DFT results

Compound; Symmetry; System; Functional; Remark; Result
monoclinic ZrO2; P21/c; Nb on Zr's site next to a vacancy of O, charge +2, spin 1/2, on the O site with 3 Zr at a mean 2.09 Å, about C1 symmetry, nucleus: Zr with 7 O at 2.05 to 2.28 Å, 3.4 Å from the atom with the most spin; HSE; not checked against measurements; "quadrupole coupling eQVzz/h of ⁹¹Zr -31.1 MHz; field-gradient asymmetry η 0.19"
HZO (HfZrO4); Pc, #7; pair made of Y substituting for Hf and Al substituting for Hf, polar orthorhombic phase, Hf and Zr in alternate (001) planes, charge -1, spin 1/2, about C1 symmetry, nucleus: Zr with 7 O at 2.02 to 2.33 Å, 2.33 Å from the atom with the most spin; DD-PBE0 on HSE06 geometries; this charge is never the stable one; "quadrupole coupling eQVzz/h of ⁹¹Zr -42.9 MHz; net spin on the atom (in its Voronoi cell) -0.007 electrons"